beta-Zn2P2O7 (C2/m) was studied in MACE-MPA-0 (machine-learned potential), where its energy of formation equals -2.13 eV per atom. Experimentally, Zn2P2O7 (C2/c) has a formation enthalpy of -600 kcal/mol (single crystal, 298.15 K).